Calculated properties

| Formula | Symmetry | System | Functional | Remark | Result |
|---|---|---|---|---|---|
| α-quartz SiO2 | P3221 | C on O's site next to interstitial Cu, charge 0, spin 1/2, about C1 symmetry, nucleus: Cu with 1 C at 1.82 Å and 1 O at 1.94 Å, part of the defect, 1.82 Å from the atom with the most spin | HSE06 | not checked against measurements | quadrupole coupling eQVzz/h of ⁶³Cu 59.8 MHz; field-gradient asymmetry η 0.44 |
| 4H-carborundum | - | Cu_Si, 4H polytype, charge +1, spin 1, on the hexagonal site of Si, about C1 symmetry, nucleus: Cu with 4 C at 2.00 to 2.02 Å, part of the defect, 2.01 Å from the atom with the most spin | PBEsol on HSE06 geometries | not checked against measurements | quadrupole coupling eQVzz/h of ⁶³Cu -32.6 MHz |